DFT results

[DFT-PBEsol] Fe13Ga9 [#12], neutral v_Fe (site 4 of 6), 44-atom cell: density of states within about 0.4 eV of the Fermi level = 0.814 states/eV per atom, spin polarisation near the Fermi level = -41.33 %, net spin moment of the cell = 48.73 μB, largest spin moment on one atom = 2.284 μB
[BEEF-vdW] As4La2Ni3Ru [#21], P_As (site 2 of 3), 1 in 12: density of states within about 0.4 eV of the Fermi level = 0.590 states/eV per atom